DFT results

* clean InN(10-10), neutral Mg atom on In's site, 1.61 nm² cell: r2SCAN+rVV10 average distance from the magnesium atom in the uppermost atomic layer to the host atoms bonded to it 2.02 angstrom, average Mg–host bond length for Mg in the second atomic layer 2.07 angstrom, average Mg–host bond length for Mg in the third atomic layer 2.10 angstrom, mean length of the Mg atom's bonds to the host (in the fourth atomic layer) 2.09 Å, average bond length between a Mg atom in the sixth atomic layer and its host neighbors 2.10 angstrom
* GaN(0001)-2×2, N adatom structure, H-covered, neutral Mg atom on Ga's site, periodic surface cell, 1.05 nm²: r2SCAN+rVV10 (remark: the polar slab has an unscreened field) average Mg–host bond length for Mg in the third atomic layer 2.13 angstrom, mean length of the Mg atom's bonds to the host (in the fifth atomic layer) 2.04 Å